[HSE06 on r2SCAN geometries] a-InGaO (In:Ga = 1:5), Ga atom (bonded to 4 O at 1.81 to 1.95 Å), undefected host, quenched structure no. 8 (remark: such values missed their lab check; a learned potential made the glass): ⁷¹Ga quadrupole coupling C_Q (eQV_zz/h) = 20.3 MHz
[r²SCAN] amorphous In-Ga-Zn oxide (In:Ga:Zn = 1:4:1), Ga atom (bonded to 4 O; 3.89 Å from the defect) at interstitial H (charge -1; as a hydroxyl; nearest metals Ga at 2.5 Å, Ga at 2.7 Å, In at 2.7 Å, In at 2.7 Å and Zn at 2.8 Å) (remark: such values missed their lab check; a learned potential made the glass; metals trap two of the electrons, and in HSE06 such forms are almost never as stable as charge +1; includes a lasting rearrangement of the glass): ⁷¹Ga quadrupole coupling C_Q (eQV_zz/h) = 14.9 MHz, quadrupolar asymmetry = 0.85
[LAK on r2SCAN geometries] a-InGaO (In:Ga = 2:1), Ga atom (bonded to 4 O; 2.59 Å from the defect) at interstitial H (charge +1; as a hydroxyl; nearest metals Ga at 2.3 Å, In at 2.4 Å, Ga at 2.6 Å, In at 3.0 Å and In at 3.4 Å) (remark: such values missed their lab check; a learned potential made the glass): ⁷¹Ga quadrupole coupling C_Q (eQV_zz/h) = 10.2 MHz
[r²SCAN] amorphous Ga2O3, Ga atom (bonded to 4 O at 1.81 to 1.89 Å), defect-free, quenched sample 6 (remark: such values missed their lab check; a learned potential made the glass): ⁷¹Ga quadrupole coupling C_Q (eQV_zz/h) = -18.9 MHz, quadrupolar asymmetry = 0.04